Calculated properties

Crystal & Symmetry & Method & Result \\
\hline
InAsSe & Pnma, #62 & HSE06 & calculated electronic band gap 1.19 eV \\
ZnAl$_{10}$O$_{16}$ & R3m, #160 & r²SCAN & a-axis lattice thermal conductivity at room temperature (r2SCAN, phonon BTE) 21.96 W m⁻¹ K⁻¹; lattice thermal cond. κ$_{latt}$ ∥ b (T = 300 K, r2SCAN, Boltzmann eq.) 21.96 W m⁻¹ K⁻¹; c-axis lattice thermal conductivity at room temperature from the Boltzmann transport equation with r2SCAN 22.12 W m⁻¹ K⁻¹; phonon MFP at 50% of cumulative κ$_{L}$ at room temperature from the Boltzmann transport equation with r2SCAN 109.8 nm; direction-averaged phonon thermal conductivity of the isotopically pure crystal at room temperature from the Boltzmann transport equation with r2SCAN 22.59 W m⁻¹ K⁻¹; four-phonon scattering fraction for heat-carrying modes at room temperature from the Boltzmann transport equation with r2SCAN 2.2 % \\
BaCdGa$_{3}$ (103) & I-4m2, #119 & r²SCAN & surface energy per unit area 0.77 J/m2 \\
AgCuHgSiSe4 & I-4 & r²SCAN & K$_{0}$ 60 GPa \\